DFT results

Compound, Case, Theory, Remark, Result
product complex of the gas-phase silylation Co(acac)2 + Si2H6 → Co(SiH3)(acac) + SiH3OC(CH3)(CHC(CH3)(O)), quartet; acac: acetylacetonate, ωB97X-D3(BJ), -, Si-O distance (bond that the reaction forms) 1.69 Å; Si-O Mayer bond order (bond that the reaction forms) 0.93
the transition state in the aqueous cleavage of the Si-O bond of Si(CH2Cl)(CH3)2-OSiH3 (a cluster model of a silylated oxide or low-k film) by acid hydrolysis with H3O⁺, "3 further explicit waters, etchant at 1 mol/L, direct path with no adduct; at this point: Si-O forms, Si-O breaks and H transfer", B3LYP-D4/C-PCM, -, Si-O distance (bond to the leaving group) 1.798 Å; magnitude of the imaginary frequency 100 cm-1; Si-O distance (forming bond) 2.731 Å; angle between the forming bond and the bond to the leaving group 175 degrees
third transition state in the aqueous cleavage of the Si-O bond of SiF₃-OSi(OH)₃ (a cluster model of SiO₂) by acid hydrolysis with H₃O⁺, "6 further explicit waters, etchant at 1 mol/L, associative path; at this point: Si-O breaks", B3LYP-D4/C-PCM, -, Si-O distance (bond to the leaving group) 2.162 Å; magnitude of the imaginary frequency 110 cm-1
the second intermediate in the aqueous cleavage of the Si-O bond of Si(OH)F2-OSi(OH)3 (a cluster model of SiO2) by OH⁻ with N(CH3)4⁺, "3 further explicit waters, etchant at 1 mol/L, its parts already together, associative path; at this point: adduct", B3LYP-D4/C-PCM, -, Si-O distance (bond to the leaving group) 1.664 Å
intermediate in the aqueous cleavage of the Si-O bond of Si(OH)3-OGe(OH)3 (a cluster model of SiGe's oxide) by HO2⁻ (keeping its O-O bond), "3 further explicit waters, etchant at 1 mol/L, associative path; at this point: adduct", B3LYP-D4/C-PCM, -, Si-O distance (bond to the leaving group) 1.678 Å
fourth intermediate in the aqueous cleavage of the Si-O bond of SiF3-OSiH3 (a cluster model of SiO2) by F⁻, "6 further explicit waters, etchant at 1 mol/L, associative path; at this point: adduct", B3LYP-D4/C-PCM, -, Si-O distance (bond to the leaving group) 1.925 Å
intermediate in the aqueous cleavage of the Si-O bond of Si(CH3)(OH)2-OSiH3 (a cluster model of a low-k organosilicate) by H3PO4, "4 further explicit waters, etchant at 1 mol/L, associative path; at this point: adduct", B3LYP-D4/C-PCM, -, Si-O distance (bond to the leaving group) 1.730 Å
first transition state in the aqueous cleavage of the Si-O bond of Si(OSiH3)(CH3)2-OSiH3 (a cluster model of a low-k organosilicate) by water (helped by NH3), "3 further explicit waters, etchant at 1 mol/L, associative path; at this point: Si-O forms and H transfer", B3LYP-D4/C-PCM, -, Si-O distance (bond to the leaving group) 1.683 Å; magnitude of the imaginary frequency 820 cm-1; Si-O distance (forming bond) 2.047 Å; angle between the forming bond and the bond to the leaving group 80 degrees
intermediate species in Si–O bond rupture via H₃PO₄ attack on Si(OH)₃-OSiH₃ (a molecular model of SiO₂) in aqueous medium, "no further explicit waters, etchant at 1 mol/L, associative path; at this point: adduct", B3LYP-D4/C-PCM, -, Si-O distance (bond to the leaving group) 2.014 Å
the second intermediate in the aqueous cleavage of the Si-O bond of Si(OH)F2-OSi(OH)3 (a cluster model of SiO2) by H2F3⁻, "3 further explicit waters, etchant at 1 mol/L, associative path; at this point: adduct", B3LYP-D4/C-PCM, -, Si-O distance (bond to the leaving group) 1.614 Å
fourth transition state in the aqueous cleavage of the Si-O bond of SiF3-OSn(OH)3 (a cluster model of a silicate of Sn) by HF2⁻, "3 further explicit waters, etchant at 1 mol/L, associative path; at this point: 2 H transfers", B3LYP-D4/C-PCM, -, Si-O distance (bond to the leaving group) 1.861 Å; magnitude of the imaginary frequency 215 cm-1
the third intermediate in the aqueous cleavage of the Si-O bond of Si(OSiH3)3-OH (a cluster model of SiO2) by water (helped by NH3), "3 further explicit waters, etchant at 1 mol/L, associative path; at this point: adduct", B3LYP-D4/C-PCM, a structure keeps a stray imaginary mode, Si-O distance (bond to the leaving group) 1.856 Å
"transition state 4 for hydrolytic Si-O bond scission in Si(OH)F₂-OSiH₃, a cluster model of SiO₂, in water", "4 further explicit waters, in pure water, associative path; at this point: Si-O breaks", B3LYP-D4/C-PCM, -, Si-O distance (bond to the leaving group) 2.174 Å; magnitude of the imaginary frequency 128 cm-1
second transition state in the aqueous cleavage of the Si-O bond of SiH(SiH3)2-OH (a cluster model of silicon) by water (helped by H3PO4), "3 further explicit waters, etchant at 1 mol/L, associative path; at this point: Si-O breaks and H transfer", B3LYP-D4/C-PCM, -, Si-O distance (bond to the leaving group) 2.298 Å; magnitude of the imaginary frequency 91 cm-1
third stable intermediate on the aqueous hydrolysis pathway for Si-O bond breaking in SiF₃-OSi(OH)₃ as a cluster model of SiO₂, "4 further explicit waters, in pure water, associative path; at this point: adduct", B3LYP-D4/C-PCM, -, Si-O distance (bond to the leaving group) 1.903 Å
second transition state in the aqueous cleavage of the Si-O bond of Si(OH)3-OH by OH⁻, "4 further explicit waters, etchant at 1 mol/L, associative path; at this point: Si-O breaks", B3LYP-D4/C-PCM, -, Si-O distance (bond to the leaving group) 2.367 Å; magnitude of the imaginary frequency 182 cm-1